- scheelite-type ThGeO4, -0.75% biaxial strain in the (001) plane: DFT-r2SCAN static permittivity 18.8
- GaInO3 II: DFT-r2SCAN static permittivity 11.8
- LiNO3 (R-3c, rhombohedral), +0.75% uniaxial strain along [11-20]: DFT-PBEsol static permittivity 7.1
- AlGa2N3 (Cmc2_1, orthorhombic), +1.2% uniaxial strain along [010]: DFT-PBEsol static permittivity 9.8
- SnGeO4 (I4_1md, tetragonal), +3% biaxial strain in the (001) plane, other dimensions held: DFT-PBEsol (remark: doubtful) static permittivity 55.3
- Rb2PtF6 (P-3m1, trigonal), +2.25% shear strain between [11-20] and [1-100]: DFT-PBE static permittivity 7.5
- SnSiC2 (P-4m2, tetragonal), +0.8% biaxial strain in the (001) plane: DFT-PBE static permittivity 12.6
- rock salt ZnO, +2% biaxial strain in the (111) plane: DFT-PBE static permittivity 37.5 [experiment: unstrained ZnO (P63mc): static permittivity 9.26]
- SrPbZr2O6 (Pmm2): DFT (LDA) static permittivity 60.3
- Cu3TeS3Cl (R3m, rhombohedral): DFT-PBE (remark: doubtful) static permittivity 13.3
- MgZn2O3 (Imm2, orthorhombic), +2.4% uniaxial strain along [001], other dimensions held: DFT-PBEsol static permittivity 8.6
- BiTeCl (P6_3mc, hexagonal): PBE+D3(BJ) (remark: doubtful) static permittivity 23.9